[Zr(C$_{3}$H$_{6}$NO$_{2}$)(OH)$_{3}$(H$_{2}$O)] species in an aqueous medium, distorted octahedral, singlet, ligand bound by 1 amine N and 1 carboxyl O; ligand, in any protonation state: L-alaninate
functional: B3LYP-D4/C-PCM with no outer waters
Zr–O(carboxyl) bond length: 2.158 angstrom
Zr–N(amine) distance: 2.391 angstrom
shortest Zr–O(hydroxide) distance: 1.996 angstrom
length of the longest zirconium–hydroxide bond: 2.010 angstrom
Zr–O distance to the aqua ligand: 2.379 angstrom

amorphous HfO2 with 6.7 OH per nm², HfCl4 adsorbed on a full inhibitor layer of acetylacetone (enol) (bound by Hacac + OH* → C5H7O2* + H2O; 3.3 per nm²), 1.19 nm² cell, gas at 10 Pa
functional: transition-state theory on optB88-vdW//r2SCAN+rVV10
remark: not checked against measurements; one patch of a glass that a learned potential made; the adsorbed precursor has a lower state, perhaps behind a barrier; with estimated vibrations
log10 of the equilibrium fractional coverage by the intact molecule at 250 °C, ignoring reactions: -8.8

wurtzite AlN (P63mc), Mg on Al's site, charge 0, spin 1/2, about C3v symmetry, nucleus: Mg with 4 N at 1.99 to 2.25 Å, part of the defect, 2.25 Å from the atom with the most spin
functional: PBEsol on HSE06 geometries
remark: the isotropic part lacks core polarization
²⁵Mg Fermi contact term a$_{iso}$: 3.51 MHz
axial component b of the ²⁵Mg hyperfine tensor (A$_{∥}$ = A$_{iso}$ + 2b): -1.07 MHz

aqueous [Mg(C6H4O2)(H2O)4], octahedral, singlet, ligand bound by 2 phenolic O; ligand, in any protonation state: catecholate
functional: B3LYP-D4/C-PCM with no outer waters
oxygen–hydrogen bond length for the most positive hydrogen: 0.970 angstrom
ZPE: 479.2 kJ/mol
Mg coordination number: 6

WO$_{2}$ adsorbate on the silicon-terminated (112) face of tetragonal-phase WSi$_{2}$
functional: r2SCAN+rVV10//rev-vdW-DF2
remark: the same calculation in rev-vdW-DF2 missed its lab check on binding energies; the surface itself rearranges
harmonic free energy of adsorption at 10 Pa and 200 °C: -5.04 eV
harmonic free energy of adsorption at 10 Pa and 300 °C: -4.76 eV
harmonic free energy of adsorption at 10 Pa and 400 °C: -4.48 eV

bare tungsten(110), HfCl4 adsorbed on a full inhibitor layer of ethanol (bound by EtOH → C2H5O* + ½ H2; 6.7 per nm²), 1.48 nm² cell
functional: r2SCAN+rVV10
remark: not checked against measurements
energy of molecular adsorption, with negative values meaning bound: -0.42 eV

bixbyite In$_{2}$O$_{3}$, N interstitial defect (N$_\text{i}$)
functional: G0W0@r2SCAN + r2SCAN relaxation energies
remark: a lower state may be missing; an unsure finite-size correction; the host's gap may be too narrow; not converged with the cell's size; not checked against measurements
(3+/2+) thermodynamic transition level above the valence band edge: 0.80 eV

interstitial Mg in amorphous Ta$_{2}$O$_{5}$, Fermi level at mid-gap
functional: HSE06 on r2SCAN geometries
remark: not checked against measurements; a learned potential made the glass
ground-state charge state: 2 e

bare ruthenium(0001), reaction HfI4 → HfI3* + I* at a full inhibitor layer of butylphosphonic acid (bound by BuPO3H2 → PC4H10O3* + ½ H2; 5.7 per nm²), 1.57 nm² cell, gas at 10 Pa
functional: transition-state theory on rev-vdW-DF2//r2SCAN+rVV10
remark: not checked against measurements; from a constrained structure, not a true saddle; the final products' energy is unknown; the inhibitors move aside, over an unknown barrier; the reference layer relaxed to a lower form; with estimated vibrations
log10 of the net turnover frequency in s⁻¹ at 150 °C, neglecting competing reactions: -77.3
log10 of the net turnover frequency in s⁻¹ at 250 °C, neglecting competing reactions: -62.9
log10 of the net turnover frequency in s⁻¹ at 350 °C, neglecting competing reactions: -53.0

interfacial N in the Cu(111)/Si$_{3}$N$_{4}$(0001) coincidence interface (beta polymorph of Si$_{3}$N$_{4}$), substituting on the most open Cu site, one solute atom per 0.50 nm², matched at 9:1 surface cells, rotated by 0°, Si3N4 strained by -0.3% and -0.3%
functional: DFT (r2SCAN)
remark: not checked against measurements; an idealized interface, with no sites tried inside the Si3N4
solute trapping energy relative to an interstitial site in bulk Cu, negative if trapped: 0.36 eV

elementary step CHNH(ad) → CH(ad) + NH(ad) on ε-TaN(10$\bar{1}$1) terminated by N atoms
functional: RPBE//rev-vdW-DF2
remark: not checked against measurements
ΔE of reaction with adsorbates at infinite separation: -0.94 eV

InGaZnO$_{4}$ (amorphous), O atom (bonded to 1 In, 1 Ga and 2 Zn; to 2 In and 2 Zn without the defect; 1.90 Å from the defect) at an O vacancy (charge 0; the missing O was bonded to 2 In, 1 Ga and 1 Zn; nearest metals In at 1.9 Å, Zn at 2.0 Å, Ga at 2.0 Å, In at 2.1 Å and Zn at 3.3 Å)
functional: LAK on r2SCAN geometries
remark: such values missed their lab check; a learned potential made the glass
C_Q (e²qQ/h) of ¹⁷O: 2.84 MHz

a-In–Ga–Zn–O with cation ratio In:Ga:Zn = 5:1:3, O atom (neighbours Ga at 1.86 Å (which has 4 O), In at 2.08 Å (5 O), In at 2.15 Å (6 O); 2.49 Å from the defect) at interstitial H (charge -1; as H on metal; nearest metals In at 1.8 Å, Ga at 2.0 Å, Ga at 2.6 Å, Zn at 2.8 Å and In at 3.4 Å)
functional: HSE06 on r2SCAN geometries
remark: such values missed their lab check; a learned potential made the glass; usually not the lowest form at this charge
C_Q (e²qQ/h) of ¹⁷O: 5.73 MHz
EFG tensor asymmetry: 0.31

aqueous-phase reaction C$_{5}$H$_{2}$F$_{6}$O$_{2}$ = C$_{5}$HF$_{6}$O$_{2}$⁻ + H⁺, ligand, in any protonation state: hexafluoroacetylacetonate
functional: DLPNO-CCSD(T)/CBS//B3LYP-D4 plus ωB97M-V/SMD solvation with no outer waters and a literature proton hydration energy
remark: the same calculation in ωB97M-V/SMD missed its lab check; the method's mean absolute error on like measurements is 3.2 log units
dissociation constant (pKa, 25 °C): 2.0

gas-phase dissociative electron attachment e⁻ + La(vinyl)Cl2 → LaCl2 + C2H3⁻
functional: CCSD(T)//ωB97X-D3(BJ)
remark: not checked against measurements
reaction threshold energy from thermochemistry at 0 K: 2.78 eV

rearranged fluorinated ($\bar{1}$11)-oriented monoclinic ZrO$_{2}$ surface with F, after adsorption of 6.0 × 10¹⁴ HF molecules/cm², removal of one surface atom as ZrF4(g), 1.33 nm² cell
functional: RPBE//r2SCAN+rVV10
remark: not checked against measurements; a rebuilt layer, which a real surface needn't reach; an upper bound
lowest-energy removal cost among the sites examined, any ligands taken off the surface: 0.66 eV

monoclinic P21/c Hf$_{0.5}$Zr$_{0.5}$O$_{2}$ with 6.25% cation-site Y doping and 1.56% of O sites vacant for charge compensation, stress-free, one quasi-random Hf15Zr15Y2O63 cell
functional: DFT (LDA)
remark: not checked against measurements
energy above the polar orthorhombic phase (Pca2_1): -32.3 meV per formula unit

dissociation of an isolated TaH$_{2}$F molecule into TaH$_{2}$ and F⁻ upon capture of a free electron
functional: CCSD(T)//ωB97X-D3(BJ)
remark: not checked against measurements; a ground state's spin is unsure
reaction threshold energy from thermochemistry at 0 K: 3.56 eV

H$_{3}$PO$_{4}$-assisted hydrolysis of the Ge–Ge bond in the germanium cluster model Ge(GeH$_{3}$)(OH)$_{2}$-GeH$_{3}$ in aqueous solution, 3 further explicit waters, etchant at 1 mol/L, direct path with no adduct
functional: ωB97M-V/C-PCM//B3LYP-D4
remark: this method missed its lab check; in ωB97M-V/SMD it lies below a neighboring minimum, so is no barrier from that side
Gibbs energy of activation Δ‡G at 25 °C for step 1 (germanium–oxygen bond formation, germanium–germanium bond cleavage and hydrogen transfer) referenced to the separated reactants: 138.8 kJ/mol

an isolated pair of neutral Al and S atoms, lowest electronic state found, relative to the separate atoms
functional: scalar-relativistic r2SCAN
remark: not checked against measurements
interaction energy at a separation of 0.4 Å: 1019.1 eV
interaction energy at a separation of 0.45 Å: 770.5 eV
interaction energy at a separation of 0.5 Å: 567.9 eV
interaction energy at a separation of 0.6 Å: 320.6 eV
interaction energy at a separation of 0.7 Å: 193.1 eV
interaction energy at a separation of 0.8 Å: 123.1 eV

amorphous indium-zinc oxide (5:1 In:Zn), O atom (bonded to 4 In; 3.03 Å from the defect) at an O vacancy holding one H (charge +1; as H on metal; the missing O was bonded to 3 In; nearest metals In at 2.1 Å, In at 2.3 Å, In at 2.5 Å, In at 3.1 Å and In at 3.2 Å)
functional: LAK on r2SCAN geometries
remark: such values missed their lab check; a learned potential made the glass
C_Q (e²qQ/h) of ¹⁷O: 1.75 MHz

Sb(NMe2)3 adsorbed on hydroxylated α-Al2O3(0001), with 15.3 bridging OH per nm², coverage 0.73 per nm², intact
functional: ωB97M-V//r2SCAN+rVV10
remark: not checked against measurements
electronic adsorption energy ΔE$_{ads}$, exothermic negative: -0.96 eV

six-coordinate site of α-AlF$_{3}$(01$\bar{1}$2), ligand transfer F* + GeCl4 → Cl* + GeFCl3, which hands Cl to a top Al atom (originally bonded to 6 F), 1.92 nm² cell
functional: r2SCAN+rVV10
remark: the saddle may be that of another motion
interatomic Cl-Al distance in the activated complex (bond made by the reaction): 2.89 angstrom
interatomic Ge-F distance in the activated complex (bond made by the reaction): 3.00 angstrom
interatomic Ge-Cl distance in the activated complex (bond cleaved by the reaction): 2.18 angstrom
interatomic F-Al distance in the activated complex (bond cleaved by the reaction): 2.20 angstrom
ω$_{imag}$ at the TS, lower bound on its absolute value: 119 cm-1

gas-phase dissociative electron attachment e⁻ + c-C4H6F2 → C4H5F2⁻ (SMILES FC1(F)[CH]CC1) + H, parent molecule: 1,1-difluorocyclobutane
functional: CCSD(T)//ωB97X-D3(BJ)
remark: not checked against measurements
reaction threshold energy from thermochemistry at 0 K: 3.24 eV